Simulation summary

When CaPtF6 (space group C2/m) is calculated with r2SCAN shifted to the HSE06 gap, the static refractive index n(0) is 1.53, the ε_inf is 2.34, the refractive index at 589 nm is 1.54, the birefringence Δn at long wavelengths is 0.005, the birefringence at 589 nm is 0.006 and the Abbe number is 51.
We ran r2SCAN+rVV10 shifted to the HSE06 gap on C11H14O8 (space group P21, #4) and found that its static refractive index n(0) is 1.55, its ε_inf is 2.41, its refractive index at 589 nm is 1.56, its birefringence Δn at long wavelengths is 0.085, its birefringence at 589 nm is 0.091 and its Abbe number is 62.
We ran r2SCAN+rVV10 shifted to the HSE06 gap on ZrSnTe4 (space group Cmc21, #36) and found that its static refractive index n(0) is 3.59, its ε_inf is 12.9, its refractive index at 589 nm is 4.25, its birefringence Δn at long wavelengths is 0.542, its birefringence at 589 nm is 0.858 and its absorption threshold for vertical transitions at α = 1 μm⁻¹ is 1.07 eV.
We ran r2SCAN+rVV10 shifted to the HSE06 gap on Rb3Ac2NpS6 (space group C2/m, #12) and found that its static refractive index n(0) is 2.11, its ε_inf is 4.46, its refractive index at 589 nm is 2.25, its birefringence Δn at long wavelengths is 0.147, its birefringence at 589 nm is 0.248 and its absorption threshold for vertical transitions at α = 1 μm⁻¹ is 2.39 eV.